Calculated properties

CsSnS3 [No. 2] was studied in hybrid DFT (HSE06), where its calculated E_g (direct) equals 2.904 eV. Experiment gives it a band gap of 2.44 eV (triclinic).
CCl2F3I [Cmce] (+2.4% uniaxial strain along [001], other dimensions held) was studied in r2SCAN+D3(BJ), where its calculated E_g (direct) equals 2.445 eV.
Within DFT (LDA), Cd4Te2SSe [No. 8] is found to have a calculated E_g (direct) of 0.261 eV.
SnPb2TeO4Br2 [No. 38] was studied in r2SCANh, where its calculated E_g (direct) equals 2.533 eV.